Computed values

polar Pca2₁ phase of Hf0.5Zr0.5O2 with 3.12 cat.% Sr and 6.25 cat.% Ta, zero stress, one Zr15Hf14Ta2SrO64 SQS supercell, best unconstrained minimum-energy path found for switching 32 f.u. | DFT (PBEsol) (remark: not checked against measurements) | polarisation switching barrier 45.6 meV per formula unit
polar o-Hf0.5Zr0.5O2 with 6.25% of the cations replaced by Lu and 1.56% of the O sites left vacant as compensation, (001) film, +2% biaxial strain, Hf15Zr15Lu2O63 SQS cell, homogeneous polarization switching with polar and spacer layers interchanged | r2SCAN+rVV10 (remark: not checked against measurements; the path passes a structure below both polar states) | polarisation switching barrier 17.2 meV per formula unit
wurtzite GaN with In on 16.7% of the cation sites, (0001) film at -2% biaxial strain, one quasi-random Ga40In8N48 cell, uniform polarization reversal through the layered hexagonal structure | DFT (PBEsol) (remark: not checked against measurements) | polarisation switching barrier 611.6 meV per formula unit | total energy change on polarization reversal with the dopant configuration frozen 0.2 meV per formula unit | Ps along c (ΔP/2) 137.0 μC cm⁻²
polar o-Hf0.5Zr0.5O2 with 3.12% of the cations replaced by Zn and 1.56% of the O sites left vacant as compensation, (001) film, equibiaxial strain -2%, one SQS realization (Zr16Hf15ZnO63), lowest unconstrained path found for polarization switching in 32 f.u. | HSE06 on r2SCAN+rVV10 geometries (remark: not checked against measurements; the path passes a structure below both polar states) | polarisation switching barrier 31.9 meV per formula unit
polar o-HfO2 with 12.5% of the cations replaced by Y and 3.12% of the O sites left vacant as compensation, (001) film, 0% biaxial strain, Hf28Y4O62 SQS cell, homogeneous polarization switching with polar and spacer layers interchanged | DFT-LDA (remark: not checked against measurements) | polarisation switching barrier 47.0 meV per formula unit | total energy change on polarization reversal with the dopant configuration frozen 44.2 meV per formula unit | Ps along c (ΔP/2) 43.3 μC cm⁻²
polar orthorhombic (Pca21) HfO2 with Ti on 6.25% of the cation sites, (001) film, equibiaxial strain +1%, one SQS realization (Hf30Ti2O64), lowest unconstrained path found for polarization switching in 32 f.u. | HSE06 on r2SCAN+rVV10 geometries (remark: not checked against measurements; the path passes a structure below both polar states; the saddle is unconfirmed) | polarisation switching barrier 5.6 meV per formula unit
wurtzite-type AlN with magnesium substituted on 16.7% and silicon on 16.7% of the cation sites, (0001) film, equibiaxial strain +1%, one SQS realization (Al32Mg8Si8N48), lowest unconstrained path found for polarization switching in 48 f.u. | DFT-LDA (remark: not checked against measurements) | polarisation switching barrier 88.1 meV per formula unit
w-Al0.67Sc0.33N:(Si,C) with Si substituting 2.08% of cations and C substituting 2.08% of anions, zero stress, one Al31Sc16SiCN47 SQS supercell, best unconstrained minimum-energy path found for switching 48 f.u. | DFT-LDA (remark: not checked against measurements) | polarisation switching barrier 57.5 meV per formula unit
polar Pca2₁ phase of Hf0.5Zr0.5O2 with 6.25 cat.% La and 6.25 cat.% Ta, (001) film, equibiaxial strain +2%, one SQS realization (Hf14Zr14La2Ta2O64), lowest unconstrained path found for polarization switching in 32 f.u. | DFT (PBEsol) (remark: not checked against measurements; the path passes a structure below both polar states; its saddle is one of uniform reversal) | polarisation switching barrier 8.1 meV per formula unit
polar orthorhombic (Pca21) Hf0.25Zr0.75O2 with Ca on 6.25% of the cation sites and compensating vacancies on 3.12% of the O sites, stress-free, one quasi-random Zr23Hf7Ca2O62 cell, uniform polarization reversal with oxygen crossing the cation planes, through Pbcm | DFT (PBEsol) (remark: not checked against measurements) | polarisation switching barrier 134.9 meV per formula unit | total energy change on polarization reversal with the dopant configuration frozen 0.1 meV per formula unit | Ps along c (ΔP/2) 63.7 μC cm⁻²
polar orthorhombic (Pca21) Hf0.5Zr0.5O2 with Se on 6.25% of the anion sites, stress-free, one quasi-random Hf16Zr16O60Se4 cell, uniform polarization reversal with oxygen crossing the cation planes, through Pbcm | r2SCAN+rVV10 (remark: not checked against measurements) | polarisation switching barrier 55.6 meV per formula unit | total energy change on polarization reversal with the dopant configuration frozen 10.9 meV per formula unit | Ps along c (ΔP/2) 51.3 μC cm⁻²
polar o-HfO2 with 3.12% of the cations replaced by Be and 1.56% of the O sites left vacant as compensation, (001) epitaxial film, biaxial strain of 0%, alloy modelled by one Hf31BeO63 SQS, spatially uniform switching via a tetragonal structure | DFT-LDA (remark: not checked against measurements; the tetragonal structure is distorted) | polarisation switching barrier 48.3 meV per formula unit | total energy change on polarization reversal with the dopant configuration frozen 4.2 meV per formula unit | Ps along c (ΔP/2) 53.1 μC cm⁻²